r²SCAN gives C at the Ru(0001)/TiN(111) coincidence interface with Ti-terminated TiN (areal solute density 1/1.01 nm⁻², commensurate 16:13 surface cells, θ = 13.9°, ε(TiN) = 0.3%, 0.3%) (remark: not checked against measurements; an idealized interface, with no sites tried inside the TiN; the conductor would break within itself first) a free-surface segregation energy from an interstitial site in bulk Ru (negative if bound), solute on the Ru fracture surface of -1.76 eV.